Simulation summary

Compound & Symmetry & Method & Result \\
\hline
Na3LaBr6 & C2 & r²SCAN+rVV10 & magnetization M 0.00 μB/atom \\
lithium aluminum sulfate & P-4 & an optimally tuned hybrid (PBE-based) & calculated difference between the minimum direct gap and the fundamental gap with the optimally tuned hybrid functional 0.00 eV; tuned short-range exact-exchange mixing parameter 46.8 %; ⟨r²⟩ − ⟨r⟩² of the Wannier function used for tuning 2.76 Å² \\
vanadium dioxide & P21/c & r²SCANh & magnetization M 0.33 μB/atom \\
CsYbBr3 & Pnma & r²SCAN+rVV10 & mass density 5.06 g/cm3; E_compound − E_competing phases -30 meV per atom; cohesive energy per atom 3.67 eV atom⁻¹ \\
KPtAs & P213 & HSE06 & calculated E_gap 0.00 eV \\
Li2Ca5B2N6 & C2 & r2SCAN & magnetization M 0.00 μB/atom \\
orthorhombic bismuth nickelate & - & r²SCAN+U & magnetization M 0.00 μB/atom \\
LiZnBO3 & Cc & HSE06 & calculated E_g^dir 5.81 eV \\